First-principles data

We ran rev-vdW-DF2 on CH$_{3}$C adsorbed on Rh(111) (A = 1.01 nm²) and found that its work function (1.0 per nm²) is 4.99 eV, its mean Bader charge per adsorbate (1.0 per nm²) is -0.18 e, its work function (4.0 per nm²) is 4.10 eV, its mean Bader charge per adsorbate (4.0 per nm²) is -0.22 e, its work function (5.0 per nm²) is 3.92 eV and its mean Bader charge per adsorbate (5.0 per nm²) is -0.22 e. When an O atom (neighbours Zn at 1.91 Å (which has 3 O), Ga at 1.93 Å (4 O), Zn at 2.12 Å (4 O), In at 2.26 Å (5 O); 2.48 Å from the defect) at an O vacancy (charge +2; the missing O was bonded to 2 In and 1 Zn; nearest metals In at 2.2 Å, In at 2.4 Å, Zn at 2.6 Å, Zn at 3.7 Å and Zn at 3.7 Å) in amorphous InGaZnO4 of low density (5.53 g/cm³) is calculated with HSE06 on r²SCAN geometries (remark: such values missed their lab check; a learned potential made the glass), the quadrupole coupling C_Q of ¹⁷O is 2.79 MHz and the field-gradient asymmetry η is 0.74. We ran optB88-vdW//rev-vdW-DF2 on the reaction Mo(NH2)(CO)5* → Mo(CO)5* + NH2* on Mo/N-terminated β-Mo2N(001) (remark: the same calculation in rev-vdW-DF2 missed its lab check) and found that its activation barrier from the adsorbed reactant is 1.03 eV. We ran HSE06 on palladium substituting for indium in ZB InP and found that its distance from the Pd atom to its nearest neighbour, P (charge +1) is 2.33 Å, its displacement of the Pd atom from the lattice site (charge +1) is 0.18 Å, its distance from the Pd atom to its nearest neighbour, P (charge 0) is 2.36 Å, its displacement of the Pd atom from the lattice site (charge 0) is 0.08 Å, its distance from the Pd atom to its nearest neighbour, P (charge -1) is 2.37 Å and its displacement of the Pd atom from the lattice site (charge -1) is 0.10 Å. When the reaction Ti(N(CH3)2)3Cp(g) + 2 Al(CH3)2Cl(g) + 15/2 H2(g) → TiAl(s) + Al(CH3)Cl2(g) + 3 HCN(g) + 11 CH4(g) is calculated with r²SCAN+rVV10//rev-vdW-DF2 (remark: this method missed its lab check, putting depositions too far uphill), the electronic reaction energy is -2.82 eV, the reaction free energy with each gas at 1 bar (200 °C) is -5.51 eV, the reaction free energy with each gas at 1 bar (300 °C) is -6.19 eV and the reaction free energy with each gas at 1 bar (400 °C) is -6.84 eV. When the scandium silicide ScSi (Cmcm, orthorhombic) (0.2 at% Si above stoichiometry) is calculated with r²SCAN + transition-state theory with r²SCAN vibrations (remark: this method missed its lab check on diffusion in compounds; a lower path may exist), the Arrhenius activation energy at 300 °C of the net-transport (not tracer) diffusivity of Si (along c) is 2.13 eV, the log10 of the net-transport (not tracer) diffusivity of Si in cm²/s at 100 °C (along c) is -34.9, the log10 of the net-transport (not tracer) diffusivity of Si in cm²/s at 300 °C (along c) is -24.8, the log10 of the net-transport (not tracer) diffusivity of Si in cm²/s at 400 °C (along c) is -22.0, the prefactor of the net-transport (not tracer) diffusivity of Si (along c) is 8e-07 cm²/s and the activation volume of the net-transport (not tracer) diffusivity of Si (along c) is 1.29 atomic volumes. We ran LAK on r²SCAN geometries on an O atom (bonded to 4 In; 3.74 Å from the defect) at an O vacancy (charge 0; the missing O was bonded to 3 In and 1 Ga; nearest metals In at 1.9 Å, In at 2.2 Å, In at 2.5 Å, Ga at 3.1 Å and Ga at 3.5 Å) in In-Ga-O in the amorphous phase (In:Ga at. ratio 3:1) (remark: such values missed their lab check; a learned potential made the glass; it may ionize in a larger cell; includes a lasting rearrangement of the glass; the sign means little, as η is near 1) and found that its quadrupole coupling C_Q of ¹⁷O is 2.19 MHz. We ran scalar-relativistic PBE0 on a free pair of neutral vanadium and selenium atoms (lowest state identified, atoms colliding head-on, vs. initial relative kinetic energy) (remark: not checked against measurements) and found that its distance of closest approach (at 1000 eV) is 0.543 Å and its distance of closest approach (at 3000 eV) is 0.3809 Å. We ran RPBE ΔSCF on r²SCAN+rVV10 geometries on a C atom (bonded to 3 H and N; C-N 1.46 Å; one of 2 alike) of intact adsorbed SiMe2(NMe2)2 on O-covered Ir(111) (0.25 ML, fcc sites, 2×2) (adsorbed at an areal density of 0.98/nm²) (remark: its lab check passed, but had no case like this) and found that its core-level C 1s binding energy (from the Fermi level, calibrated to one measured line) is 285.49 eV. When PhEt adsorbed on Mo(111) (PhEt: ethylbenzene) is calculated with detailed balance with unit sticking on optB88-vdW//rev-vdW-DF2 (remark: the same calculation in rev-vdW-DF2 missed its lab check on binding energies), the log10 of the desorption rate constant in s⁻¹ (200 °C) is -2.3, the log10 of the desorption rate constant in s⁻¹ (300 °C) is 1.3 and the log10 of the desorption rate constant in s⁻¹ (400 °C) is 3.8. When lanthanum-doped ZrO$_{2}$ in the polar Pca2_1 phase, La on 6.25% of cation sites with compensating V_O on 1.56% of O sites (single-domain (001) epitaxial film at -1% in-plane biaxial strain, single Zr$_{30}$La$_{2}$O$_{63}$ SQS, 1 ∥ long axis, 3 ∥ polarization defined relative to the fluorite phase) is calculated with r2SCAN (remark: not checked against measurements), the elastic constant C11 is 359 GPa, the elastic constant C22 is 356 GPa, the elastic constant C33 is 370 GPa, the elastic constant C23 is 129 GPa, the elastic constant C13 is 114 GPa and the elastic constant C12 is 148 GPa. When V_O+H+F near the interface of amorphous HfO$_{2}$ on amorphous InGa$_{3}$Zn$_{2}$O$_{8}$ (d$_{int}$ = 0.2 Å (in a-HfO$_{2}$, from interface #1)) is calculated with HISS (remark: one site in one model; includes a wider rearrangement of the stack; a lower structure may be missing; not checked against measurements), the passivation reaction energy (negative if exothermic) exchanging atoms with H2 molecules and F2 molecules (Fermi level at mid-gap of amorphous InGa3Zn2O8) is -4.57 eV and the passivation reaction energy (negative if exothermic) from HF (Fermi level at mid-gap of amorphous InGa3Zn2O8) is -1.53 eV. We ran harmonic transition-state theory on optB88-vdW//rev-vdW-DF2 on cleavage of hydrogen from surface-bound CHNH$_{2}$, with CNH$_{2}$ and H both staying adsorbed, on tetragonal WSi$_{2}$(112) terminated by silicon (remark: the same calculation in rev-vdW-DF2 missed its lab check on barriers; the surface itself rearranges) and found that its log10 of the forward rate constant in s⁻¹ (200 °C) is 4.0, its log10 of the forward rate constant in s⁻¹ (300 °C) is 5.7 and its log10 of the forward rate constant in s⁻¹ (400 °C) is 6.8. When the band of the O-H stretch of OH bonded to Si (2 modes per cell) at the reacting site before the step O-H* + HfCp(NMe2)3 → O-Hf(C5H5)(NMe2)2* + HNMe2 on α-cristobalite SiO2(101) with 4.9 single silanols per nm² (1.6 nm² cell) is calculated with PBEsol, the mean length of the stretching bonds is 0.979 Å. We ran rev-vdW-DF2//PBE0-D3(BJ) on the gas-phase reaction Al(N(CH3)2)2(EtCp) → Al(N(CH3)2)(EtCp) + N(CH3)2 (remark: not checked against measurements) and found that its reaction enthalpy at 298 K is 329.2 kJ/mol. When the CH$_{3}$CNHCH$_{3}$* → CH$_{3}$CNHCH$_{2}$* + H* step on the Ni-terminated δ-Ni$_{2}$Si(100) slab (axes b < a < c) is calculated with r²SCAN+rVV10//rev-vdW-DF2 (remark: the same calculation in rev-vdW-DF2 missed its lab check), the activation barrier from the adsorbed reactant is 0.66 eV. We ran LAK on r²SCAN geometries on a Zn atom (bonded to 4 O; to 5 O without the defect; 2.12 Å from the defect) at an O vacancy (charge 0; the missing O was bonded to 4 Zn; nearest metals Zn at 1.7 Å, Zn at 1.8 Å, Zn at 2.0 Å, Zn at 2.1 Å and Zn at 2.8 Å) in a-In–Ga–Zn–O with cation ratio In:Ga:Zn = 1:1:4 (remark: such values missed their lab check; a learned potential made the glass) and found that its quadrupole coupling C_Q of ⁶⁷Zn is 14.8 MHz. When transition state 1 of the reaction in which water, aided by NH$_{3}$, splits the Si–O bond of the SiO$_{2}$ cluster model Si(OSiH$_{3}$)$_{2}$(OH)-OSiH$_{3}$ in aqueous solution (3 further explicit waters, etchant at 1 mol/L, associative path; at this point: Si-O forms and H transfer) is calculated with B3LYP-D4/C-PCM, the Si-O distance (bond to the leaving group) is 1.665 Å, the magnitude of the imaginary frequency is 502 cm-1, the Si-O distance (forming bond) is 1.924 Å and the angle between the forming bond and the bond to the leaving group is 86 degrees. We ran ωB97X-D3(BJ) on gaseous YO⁺ (singlet, cation of: yttrium monoxide) and found that its Hirshfeld charge on the Y atom is 1.49 e and its Hirshfeld charge on the O atom is -0.49 e. When Ga single atom on freestanding 1H-MoS$_{2}$ (monolayer) with a 21.8° tilt grain boundary of 5-7 dislocation cores and Mo-Mo bonds is calculated with r²SCAN+rVV10 (remark: this method missed its lab check), the binding energy (at its deepest site, against the free atom, positive if bound) is 2.86 eV, the energy relative to the free atom (at the transition state for passing through) is -2.47 eV, the energy relative to bulk Ga (at its deepest site) is 0.17 eV, the energy relative to bulk Ga (at the transition state for passing through) is 0.57 eV, the energy relative to an adatom on the pristine sheet (at its deepest site) is -1.45 eV and the energy relative to an adatom on the pristine sheet (at the transition state for passing through) is -1.05 eV. We ran ωB97M-V//ωB97X-D3(BJ) on the gas-phase dissociative electron attachment e⁻ + HfCp2Cl2 → HfCpCl2 + Cp⁻ (remark: not checked against measurements) and found that its thermochemical threshold energy at 0 K is 2.23 eV. We ran transition-state theory on r²SCAN+rVV10 on the reaction B2H6 → B2H5* + H* on p(2×2) asymmetric-dimer structure of clean Si$_{0.5}$Ge$_{0.5}$(100) (at a gas pressure of 10 Pa, in a 1.22 nm² simulation cell) (remark: this method missed its lab check on sticking probabilities; a lower path may exist; one random arrangement of the alloy; other bonds change too) and found that its Arrhenius activation energy of the reaction from the adsorbed state (250 °C) is 0.10 eV, its log10 of the prefactor of the reaction from the adsorbed state in s⁻¹ (250 °C) is 11.6, its log10 of the rate constant of the reaction from the adsorbed state in s⁻¹ (250 °C) is 10.7, its log10 of the reverse rate constant in s⁻¹ (250 °C) is 1.3 and its log10 of the forward rate per site in s⁻¹, ignoring the reverse reaction (250 °C) is 3.2. We ran HSE06 on zirconium substituting for aluminum in YAG (Y$_{3}$Al$_{5}$O$_{12}$) (Ia$\bar{3}$d, cubic) (site 16a, first coordination shell 6 × O, average site–O distance 1.92 Å) (remark: less sure for a partly filled d or f shell; a lower state may be missing; a charge may not be stable; the host's gap may be too narrow; this method missed its lab check) and found that its transition level above valence band (+1/0) is 5.85 eV and its transition level below conduction band (+1/0) is 0.45 eV. When a Si atom (bonded to 4 O at 1.61 to 1.64 Å; 5.5 Å into the amorphous SiO2 from the interface) in a stack of model structure 2 for the SiO$_{2}$-on-Si(111) system is calculated with HSE06 ΔSCF (remark: atoms' shifts narrowly missed their lab check; one small model of the interface; the frozen core made Si's shifts 12% too large in test molecules; includes this model's interface dipole), the core-level Si 2p binding-energy shift (relative to the mean line inside the Si) is 4.17 eV.